DFT-HSE06 run on AlC2Ta3 MAX phase (remark: not checked against measurements; this method found a gap on its coarse mesh, which may be false) finished: specific Sharvin conductance, (0001) plane = 0.0729 ×10¹⁵ S/m², specific Sharvin conductance, (10-10) plane = 0.0894 ×10¹⁵ S/m², specific Sharvin conductance, (11-20) plane = 0.0904 ×10¹⁵ S/m², specific Sharvin conductance, (10-11) plane = 0.0893 ×10¹⁵ S/m², mean ballistic G/A, averaged over all planes = 0.0861 ×10¹⁵ S/m²
r2SCAN+rVV10 with HSE06 band edges run on InP, Mo substituting for In (MoIn) (remark: such peaks were too low in GaN) finished: emission maximum assuming radiative hole capture by a center of charge 0 = 0.96 eV
DFT-HSE06 run on monoclinic HfO2, Si substituting for Hf (SiHf), neutral charge state, relaxed off-site Si configuration finished: closest Si···O contact distance among O atoms adjacent to Si or to its site before relaxation = 1.64 Å, Si–O bond-stretching force constant (closest O atom among the neighbours of Si and of its original site) = 20.2 eV/Å², Si–O distance for the 2nd nearest O atom among the neighbors of Si and of its initial site = 1.66 Å, Si–O bond-stretching force constant k (2nd closest O among the neighbours of Si and of its original site) = 18.1 eV/Å², silicon–oxygen separation (3rd closest O atom neighbouring Si or its initial position) = 1.70 Å, Si–O stretching force constant for the 3rd nearest O among the neighbors of Si and of its initial site = 13.1 eV/Å²
r2SCAN+rVV10 run on TiN(100) surface without adsorbates, reaction Hf(NMe2)4 → Hf(NMe2)3* + NMe2* (dissociative adsorption), 1.16 nm² surface cell (remark: crowded by its periodic images; its electronic state is in doubt) finished: difference in zero-point energy between the transition state and the adsorbed state = -0.01 eV, difference in zero-point energy between the transition state and the separated reactants = -0.02 eV
transition-state theory on r2SCAN+rVV10 run on a-SiO2 (4.1 OH/nm²), reaction C3H9OSi* + H* → C3H10OSi at a full inhibitor layer of hexamethyldisilazane (bound by SiMe3(NHSiMe3) + H* → SiC3H9* + SiC3H11N; 2.8 per nm²), 1.45 nm² supercell (remark: this method missed its lab check on layers' densities and losses; a lower path may exist; an unconfirmed saddle; one patch of a glass that a learned potential made; the loss may only thin the layer; the slab has a lower form; with estimated vibrations) finished: base-10 logarithm of the per-site net rate in s⁻¹ at 150 °C, assuming no competing reactions = -5.5, base-10 logarithm of the per-site net rate in s⁻¹ at 250 °C, assuming no competing reactions = -1.4, base-10 logarithm of the per-site net rate in s⁻¹ at 350 °C, assuming no competing reactions = 1.1, base-10 logarithm of the per-site net rate in s⁻¹ at 450 °C, assuming no competing reactions = 2.8
B3LYP-D4/C-PCM run on intermediate in the aqueous oxidation of the Si-H bond of Si(SiH3)(OH)2-H (a cluster model of silicon) by H2O2, 3 further explicit waters, etchant at 1 mol/L, multistep oxidation; at this point: adduct finished: interatomic distance r(Si-H) for the bond to the departing group = 1.503 Å
DFT-PBEsol run on 4-atom Cu cluster on Ru(0001), with a full layer of H in fcc hollows, no reaction with the surface (remark: the same calculation in r2SCAN+rVV10 missed its lab check; rests on an intact structure that is metastable against reacting with the surface) finished: energy of the heaped or upright form less the flat-lying form = -0.03 eV
ωB97M-V/SMD//B3LYP-D4 run on the aqueous oxidation of the Si-H bond of Si(GeH3)3-H (a cluster model of SiGe) by HO2⁻, 3 further explicit waters, etchant at 1 mol/L, multistep oxidation (remark: this method missed its lab check; probably too high, as this functional overestimates saddles with a long O-O bond) finished: gas-phase ΔE_el part of the activation Gibbs energy at 25 °C = -49.2 kJ/mol, continuum solvation component of the Gibbs free energy barrier at 25 °C = 91.8 kJ/mol, ΔZPE term of the free-energy barrier ΔG‡ at 25 °C = -1.2 kJ/mol, thermal correction to ΔH‡ at 25 °C (ZPE not included) = 2.4 kJ/mol, activation entropy term −TΔS‡ at 25 °C = 50.4 kJ/mol